First-principles data

[transition-state theory on rev-vdW-DF2//r2SCAN+rVV10] Al(111) clean surface, reaction W(CO)6 → W(CO)5* + CO* (dissociative adsorption), in-plane supercell area 1.10 nm² (remark: r2SCAN+rVV10 missed its lab check on barriers): base-10 logarithm of the per-site rate (s⁻¹, per free site) of barrier crossing from the gas at 1 Torr and 100 °C = 0.6, base-10 logarithm of the per-site rate (s⁻¹, per free site) of barrier crossing from the gas at 1 Torr and 200 °C = 0.2, base-10 logarithm of the per-site rate (s⁻¹, per free site) of barrier crossing from the gas at 1 Torr and 300 °C = 0.0, base-10 logarithm of the per-site rate (s⁻¹, per free site) of barrier crossing from the gas at 1 Torr and 400 °C = -0.1, log10 of the rate constant in s⁻¹ from the adsorbed state at 100 °C = 8.6, log10 of the rate constant in s⁻¹ from the adsorbed state at 200 °C = 9.0
[DFT (PBEsol)] titanium nitride (Fm-3m), kink in the [010]-oriented step on the (100) surface, unreconstructed vicinal (13 -1 3), kink separation 6.3 Å, terrace width 9.1 Å, kink N excess of −0.5 atoms relative to crystal and terraces, Ti atom of coordination 3 (neighbours within 2.53 Å): outward relaxation perpendicular to the vicinal surface relative to the bulk-terminated position = -0.13 Å, mean signed deviation of bond lengths from their bulk values = -8.0 %, ε_d − E_F (occupied states only) = -3.08 eV
[TASK on r2SCAN geometries] hexagonal ZnO (P63mc) in which As substitutes for 1.39% of the Zn (dopant concentration 5.9×10²⁰ cm⁻³), periodic charge-neutral dopants, lattice of the undoped crystal from r2SCAN, site point group m, no spin-orbit coupling (remark: not checked against measurements; another form is close in energy, and other methods may prefer it): Fermi level position with respect to the conduction band edge (E_F − E_c) = 0.716 eV
[HISS] interstitial fluorine near the interface between amorphous HfO2 and the underlying amorphous InGaZn4O7, 6.1 Å into the amorphous InGaZn4O7 from interface 1, bonded to 1 In + 1 Zn at charge -1 (remark: one site in one model; shallow levels aren't counted): lowest-formation-energy charge state across the whole amorphous InGaZn4O7 band gap = -1 e
[PBE0-D3(BJ)//ωB97X-D3(BJ)] the gas-phase oxidative addition RhCl3 + CH4 → RhH(CH3)Cl3 (remark: the same calculation in ωB97M-V missed its lab check on transition metals' reaction enthalpies; a ground state's spin is unsure; a species has a lower, rearranged form; a species is a high-lying triplet, not what would really form): enthalpy change from reactants to products at 298 K = 79.5 kJ/mol
[CCSD(T)//ωB97X-D3(BJ)] gas-phase ion-pair production with cation rearrangement (e⁻ + As(CF3)2 → As(CF3)⁺ + CF3⁻ + e⁻) (remark: not checked against measurements): reaction threshold energy from thermochemistry at 0 K = 9.37 eV
[r2SCAN with HSE06 band edges] AlInP2 (P-4m2), interstitial O atom, optimal growth conditions for doping, O at -4.52 eV on a chemical-potential scale where the pure element is 0 (remark: a lower state may be missing; not checked against measurements): defect formation energy of the 0 charge state for E_F at the valence band edge = 2.36 eV, defect formation energy of the -2 charge state for E_F at the valence band edge = 5.72 eV, defect formation energy E^f for a mid-gap Fermi level = 2.36 eV
[RPBE on r2SCAN geometries] nickel monoaluminide (Pm-3m), vacancy-mediated migration of Cd, Ni-site substitutional–vacancy pair, vacancy also on the Ni site (remark: the same calculation in r2SCAN missed its lab check; an upper bound): extrinsic diffusion activation energy (fixed vacancy concentration) = 2.28 eV
[HSE06 on r2SCAN geometries] amorphous indium-gallium oxide (2:1 In:Ga), O atom (bonded to 2 In and 2 Ga at 1.91 to 2.26 Å), pristine structure from quench run 7 (remark: such values missed their lab check; a learned potential made the glass): electric quadrupole coupling constant C_Q of the O-17 nucleus = -1.55 MHz
[HSE06 on r2SCAN geometries] amorphous indium-gallium oxide (1:5 In:Ga), Ga atom (bonded to 4 O at 1.80 to 1.88 Å) (the lower in coupling of 2 such), pristine structure from quench run 3 (remark: such values missed their lab check; a learned potential made the glass): nuclear quadrupole coupling constant C_Q of ⁷¹Ga = -13.8 MHz
[r2SCAN on HSE06 geometries] 4H-SiC (P63mc), O on C's site next to Ti on Si's site, 4H polytype, charge +1, spin 1/2, on the hexagonal site of C and the quasi-cubic site of Si, about Cs symmetry, nucleus: O with 3 Si at 1.90 to 1.92 Å and 1 Ti at 2.13 Å, part of the defect, 2.13 Å from the atom with the most spin: oxygen-17 quadrupole coupling constant (QCC) = 4.15 MHz, atomic spin population (Voronoi partitioning) = 0.038 electrons
[harmonic transition-state theory on r2SCAN+rVV10//rev-vdW-DF2] reaction Co(CO)4* → Co(CO)3* + CO* on Si-terminated CoSi2(111) precovered with 5.4 CH3 per nm², slab cell with a surface area of 1.12 nm² (remark: the same calculation in rev-vdW-DF2 missed its lab check on clean surfaces' barriers; the surface itself rearranges; any barrier to entering the layer is left out; only an estimate, as no saddle converged; may be too fast, as any rise to the separated fragments isn't counted): log10 of the reactive sticking coefficient at 300 °C, neglecting site blocking by the layer = 0.0
[DFT (r2SCAN)] amorphous gallium-zinc oxide (1:5 Ga:Zn), Zn atom (bonded to 4 O; 3.75 Å from the defect) at interstitial H (charge -1; as H on metal; nearest metals Zn at 1.8 Å, Zn at 1.8 Å, Zn at 2.6 Å, Zn at 2.8 Å and Zn at 2.8 Å) (remark: such values missed their lab check; a learned potential made the glass; usually not the lowest form at this charge): C_Q(⁶⁷Zn) = -19.2 MHz, η_Q = 0.79
[r2SCAN on HSE06 geometries] diamond cubic silicon (Fd-3m), complex of an interstitial Ni atom and Zn on a lattice site, charge 0, spin 1, about C3v symmetry, nucleus: Ni with 1 Zn at 2.30 Å and 6 Si at 2.48 to 2.59 Å, part of the defect and with the most spin (remark: transition-metal guests' couplings missed their lab check; the ground state is unsure; the orbital term is left out, and may be large): ⁶¹Ni anisotropic hyperfine interaction constant b (A_∥ = a + 2b) = -6.35 MHz
[harmonic transition-state theory on RPBE//rev-vdW-DF2] dissociation of adsorbed AlH(CH3)2 into adsorbed Al(CH3)2 and H on the F-covered, Al-terminated Al3Ti(110) surface (15.0 F nm⁻²), slab cell with a surface area of 1.4 nm² (remark: the surface itself rearranges; the layer has a lower arrangement that the search missed; the saddle has no imaginary mode on a rigid slab; may include a further rebuilding of the surface): 300 °C reverse rate constant per site at unit coverages, log10(k/s⁻¹) = -3.2
[hybrid DFT (HSE06)] an adatom of Cl on free-standing monolayer GeSe (puckered) (remark: such sites, shapes and spins missed their lab check): total spin moment, charge state +1 = 0.0 Bohr magnetons, nearest-neighbour Cl–Ge distance in charge state +1 = 2.15 Å, height of the Cl atom above the outermost atomic plane (q = +1) = 1.67 Å, Bader charge on Cl (q = +1) = -0.53 e, total spin moment, charge state 0 = 1 Bohr magnetons, nearest-neighbour Cl–Ge distance in charge state 0 = 2.25 Å
[DFT (r2SCAN)] amorphous In-Zn oxide (In:Zn = 5:1), In atom (bonded to 5 O at 2.03 to 2.36 Å), defect-free, quenched sample 5 (remark: such values missed their lab check, which had only other elements; a learned potential made the glass): nuclear quadrupole interaction constant C_Q(¹¹⁵In) = -221 MHz, η_Q = 0.67
[ωB97M-V//ωB97X-D3(BJ)] bimolecular oxidative-addition reaction between RuCl2(CO)2(g) and CH3OH(g) producing RuH(CH3O)Cl2(CO)2(g): Eckart tunnelling factor κ at 100 °C for the highest TS = 1.8, Eckart tunnelling factor κ at 200 °C for the highest TS = 1.4, Eckart tunnelling factor κ at 300 °C for the highest TS = 1.3, Eckart tunnelling factor κ at 400 °C for the highest TS = 1.2
[PBEsol ΔSCF on r2SCAN+rVV10 geometries] non-crystalline SiO2 carrying 4.1 OH per nm² of surface, Si atom (in CH4Si; bonded to H and C, and to 2 O of the surface) of the adsorbed product of the step O-H* + O-SiH2Me* → (O)2SiHMe* + H2 (earlier: SiH3Me binds at O-H and loses H as H2), coverage = 0.69/nm2 (remark: not checked against measurements; one small patch, and a learned potential made the glass; the surface is metastable, as it has a lower form; the product may have lower forms): core-level Si 2p3/2 binding-energy shift (relative to Si bonded to 3 H and C in gaseous SiH3Me) = 1.12 eV
[LAK on r2SCAN geometries] a-In–Ga–Zn–O with cation ratio In:Ga:Zn = 1:3:2, H atom (neighbours Ga at 1.67 Å (which has 3 O), Zn at 1.75 Å (3 O); nearest O at 2.79 and 2.94 Å) at an O vacancy holding one H (charge 0; as H on metal; the missing O was bonded to 2 Ga and 1 Zn; nearest metals Ga at 2.0 Å, Zn at 2.0 Å, Ga at 2.1 Å, Ga at 3.4 Å and Zn at 3.9 Å) (remark: not checked against measurements; a learned potential made the glass; this form is never the stable one in HSE06): ¹H Fermi contact hyperfine coupling = 59.2 MHz, ¹H hyperfine interaction along the principal axis of weakest coupling = 53.2 MHz, A_mid(¹H) (hyperfine principal value of intermediate magnitude) = 54.8 MHz, principal ¹H hyperfine coupling constant of greatest magnitude = 69.7 MHz
[r2SCAN+rVV10] mono-F-terminated Ge(111), one F per top-layer Ge, etch step Br2(g) → Br (on a further Ge) + Br (on the site's own Ge), with the surface's Ge-Ge and Ge-Ge (the named bond) parted (the first reaction of Br2 near the Ge-Ge back bond of (*Ge)2GeF2; once the site has reacted with 1 F2), 1.25 nm² slab cell (remark: an adsorbed atom starts beneath the surface): zero-point energy contribution to the activation energy from the adsorbed state = -0.02 eV, ZPE correction to the transition-state energy (vs. separated reactants) = 0.00 eV, zero-point vibrational energy correction to the adsorption energy before reaction = 0.01 eV, zero-point energy correction to the reaction energy, from separated reactants to product = 0.01 eV
[RPBE//rev-vdW-DF2] reaction Al(acac)(CH3)2* → Al(acac)(CH3)* + CH3* on Al/Cu-terminated θ-CuAl2(101), acac: acetylacetonate (remark: the reactant is unbound in this method, so this means little): activation energy from the adsorbed reactant = 0.68 eV
[r2SCAN on r2SCAN+rVV10 geometries] a-GeSe2, reaction Ge-Se + NH3 → Ge-NH2 + H-Se of one molecule with one Ge-Se bond, at one 2.4 Å bond picked for a low product, with the attacked Ge bonded to 4 Se, and the leaving Se to 1 Se and 1 Ge at an angle of 108° to the bond (remark: barely checked against measurements; a learned potential made the glass; probably about 0.2 eV too low, to judge by coupled cluster on molecules; the highest of 2 saddles; a higher saddle may lie on the way): transition-state energy relative to the gas-phase molecule and pristine glass = 0.76 eV, ΔE‡ relative to the molecule's lowest minimum beside the bond = 0.26 eV
[B3LYP-D4/C-PCM] first transition state in the aqueous cleavage of the Zr-O bond of Zr(OSiH3)2(OH)-OSiH3 (a cluster model of a silicate of Zr) by F⁻, 3 further explicit waters, etchant at 1 mol/L, a path on which the metal first binds the new group; at this point: Zr-F forms: Zr–O distance to the leaving group = 2.016 Å, magnitude of the imaginary vibrational frequency = 122 cm^-1, internuclear distance of the nascent Zr–F bond = 2.585 Å, entering group–reaction centre–leaving group angle = 136 degrees